formula, case, functional, remark, result
OH on Ta-ended bare θ-TaN(0001), "intact molecule, surface coverage 1.12 nm^-2", rev-vdW-DF2, "the surface is metastable, as it has a lower form; at best metastable, as a reacted form is lower in r2SCAN+rVV10", shortest O-Ta bond length between adsorbate and surface 2.17 Å
low-density a-InGaZnO4 model with ρ = 5.24 g·cm⁻³, "O atom (neighbours Zn at 1.94 Å (which has 4 O), Zn at 2.05 Å (4 O), In at 2.11 Å (4 O), In at 2.41 Å (6 O)), melt-quench model no. 4, without defects, 1 eV smearing, energy calibration from the experimental ZnO peak position", LAK with a full core hole on r2SCAN geometries, not checked against measurements; a learned potential made the glass, O K-edge absorption intensity at the top of peak 1 of 3 (as a cross section) 0.99 Mb; X-ray absorption cross-section σ at the 2nd of 3 O K-edge peaks 1.11 Mb; O K-edge XANES peak cross-section (peak 3 of 3) 0.38 Mb